Calculated properties

Ru2NiAl3 [P4/mmm] / PBEsol / volume 12.8 Å³/atom
CsRb2KS2 [P-4m2], +2.4% uniaxial strain along [100] / PBEsol / volume 38.2 Å³/atom
Hf4ZnAlO2 [P-6m2] / r2SCAN / density 11.33 g/cm³ / mean distance to the nearest neighbour 2.448 Å / lattice constant a 3.082 Å / lattice constant c 14.93 Å / mean distance from the O site to its 6 nearest neighbours 2.304 Å
Ag2GeS2Te [Cmc21], +3% shear deformation between [010] and [001] / PBEsol / energy relative to the unstrained cell 0.999 meV/atom / shear stress 0.438 GPa
La4Ga4O4Se3S5 [Pm] / r2SCAN / density 5.574 g/cm³ / mean distance to the nearest neighbour 2.177 Å / lattice constant a 5.896 Å / lattice constant b 5.618 Å / lattice constant c 11.65 Å / β of the conventional cell 90.27 °
Mg3Y2Sc [P4/mmm] / r2SCAN / resistivity times mean free path, ρλ (along c) 14.85 10⁻¹⁶ Ω m²
Sn2Ge2STe2Se [Pm] / r²SCAN+rVV10 (remark: doubtful) / electron effective mass 0.20 m_e
LaNiCuZn [R3m] / BEEF-vdW / volume 19.4 Å³/atom
LiMnBr4 [I-4] / r2SCAN / transverse speed of sound in a polycrystal 1.001 km/s / elastic Debye temperature 105.2 K
InGaAl2N4 [Cm] / r2SCAN (remark: without LO-TO splitting) / highest zone-center phonon 753 cm-1
TaNb3TiN5 [P3m1] / HSE06 / density of states within about 0.2 eV of the Fermi level 0.190 states/eV per atom
RbPdO6Br [P312] / GW (G₀W₀@HSE06) / theoretical smallest direct gap 4.084 eV
HfS [F-43m] / r2SCAN / density 7.744 g/cm³ / mean distance to the nearest neighbour 2.448 Å / lattice constant a 5.652 Å / shortest distance from Hf to another atom 2.448 Å
Cs3KAu2AsP [Pm], under biaxial strain of +1% in the (001) plane / r2SCAN (remark: without LO-TO splitting) / highest zone-center phonon 289 cm-1
Ti2Ga [Cmcm] / HISS+SOC / density of states within about 0.2 eV of the Fermi level 0.438 states/eV per atom
MgCdSi2P4 [I-4] / LDA / formation energy -0.33 eV/atom
ScAuZnAl [F-43m] / PET-OMAD-S (machine-learned potential) / lowest optical phonon at the zone centre (negative if imaginary) 101.8 cm⁻¹
AgCuHgSnSe4 [I-4] / PET-OMAD-S (machine-learned potential) / shear modulus (Hill average) 15.09 GPa / Young's modulus (Hill average) 41.49 GPa / elastic constant C11 67.62 GPa / elastic constant C12 50.72 GPa / elastic constant C13 49.00 GPa / elastic constant C33 62.99 GPa
Ni2CuAl4 [I4/mmm] / r²SCAN+rVV10 / volume 13.4 Å³/atom
Hf6Nb2VIn3 [Cmmm] / PBEsol (remark: doubtful) / largest spin moment on one atom 1.004 μB
ZnTl2SiSe4 [I-42m] / PET-OMat-S (machine-learned potential) (remark: without LO-TO splitting) / highest zone-center phonon 396 cm-1
CsMgAs [P4/nmm] / r2SCAN / theoretical smallest direct gap 1.618 eV
Al3P2As [Pmn21] / PBEsol / bulk modulus 82 GPa
Fe3Co4Ge [P4/mmm] / HLE17 / theoretical band gap 0.00 eV